DFT results

Crystal, Space group, System, Theory, Remark, Result
monoclinic hafnia, No. 14, "defect pair of tungsten at the hafnium position and calcium at the hafnium position (W(Hf)–Ca(Hf)), charge -1, spin 1/2, about C1 symmetry, nucleus: O with 1 W at 1.91 Å, 1 Hf at 2.03 Å and 1 Ca at 2.22 Å, 1.91 Å from the atom with the most spin", HSE06 hybrid DFT, "the sign means little, as η is near 1", quadrupole coupling eQVzz/h of ¹⁷O 3.05 MHz; field-gradient asymmetry η 0.98
monoclinic zirconium dioxide, -, "defect pair of scandium at the zirconium position and chlorine at the oxygen position (Sc(Zr)–Cl(O)), charge +1, spin 1/2, on the O site with 3 Zr at a mean 2.09 Å, about C1 symmetry, nucleus: O with 2 Zr at 2.18 to 2.26 Å, 1 Sc at 2.30 Å and 1 Cl at 2.40 Å, with the most spin", r²SCAN on HSE06 geometries, this charge is never the stable one, quadrupole coupling eQVzz/h of ¹⁷O -12.4 MHz; net spin on the atom (in its Voronoi cell) 0.736 electrons
rock-salt magnesia, -, "defect pair of a magnesium monovacancy and gallium at the magnesium position (V(Mg)–Ga(Mg)), charge +1, spin 1, about C2v symmetry, nucleus: O with 5 Mg at 2.02 to 2.06 Å, 3.06 Å from the atom with the most spin, mean of 2 alike", r²SCAN on HSE06 geometries, -, quadrupole coupling eQVzz/h of ¹⁷O -0.66 MHz; net spin on the atom (in its Voronoi cell) 0.102 electrons
alpha-aluminum oxide, No. 167, "defect pair of fluorine at the oxygen position and chlorine at the oxygen position (F(O)–Cl(O)), charge +1, spin 1/2, about C1 symmetry, nucleus: O with 4 Al at 1.83 to 2.04 Å, 2.04 Å from the atom with the most spin", r²SCAN on HSE06 geometries, this charge is never the stable one, quadrupole coupling eQVzz/h of ¹⁷O 3.04 MHz; net spin on the atom (in its Voronoi cell) 0.085 electrons
HfSiO4, I41/amd, "N on O's site next to P on Si's site, charge -1, spin 1/2, about C1 symmetry, nucleus: O with 1 Si at 1.61 Å and 2 Hf at 2.18 to 2.19 Å, 2.19 Å from the atom with the most spin, the higher in isotropic coupling's size of 2 such", HSE06 hybrid DFT, "this charge is never the stable one; the sign means little, as η is near 1", quadrupole coupling eQVzz/h of ¹⁷O -2.74 MHz; field-gradient asymmetry η 0.98
HfZrO4 (HZO), No. 7, "defect pair of tantalum at the hafnium position and silicon at the hafnium position (Ta(Hf)–Si(Hf)), polar orthorhombic phase, Hf and Zr in alternate (001) planes, charge 0, spin 1/2, about C1 symmetry, nucleus: O with 1 Ta at 2.10 Å, 2 Zr at 2.15 to 2.20 Å and 1 Hf at 2.26 Å, 2.1 Å from the atom with the most spin", r²SCAN on HSE06 geometries, "this charge is never the stable one; the sign means little, as η is near 1", quadrupole coupling eQVzz/h of ¹⁷O 0.80 MHz
monoclinic gallium(III) oxide, -, "defect pair of indium at the gallium position and beryllium at the gallium position (In(Ga)–Be(Ga)), charge +1, spin 1, on the Ga site with 4 O at a mean 1.84 Å and the Ga site with 6 O at a mean 2.00 Å, about C1 symmetry, nucleus: O with 3 Ga at 1.87 to 2.00 Å, 4.55 Å from the atom with the most spin", r²SCAN on HSE06 geometries, -, quadrupole coupling eQVzz/h of ¹⁷O 1.04 MHz; net spin on the atom (in its Voronoi cell) 0.249 electrons
alpha-quartz silicon dioxide, No. 154, "defect pair of a silicon monovacancy and sulfur at the oxygen position (V(Si)–S(O)), charge +1, spin 1/2, about C1 symmetry, nucleus: O with 2 Si at 1.61 to 1.62 Å, 3.5 Å from the atom with the most spin", r²SCAN on HSE06 geometries, this charge is never the stable one, quadrupole coupling eQVzz/h of ¹⁷O -5.20 MHz; net spin on the atom (in its Voronoi cell) 0.013 electrons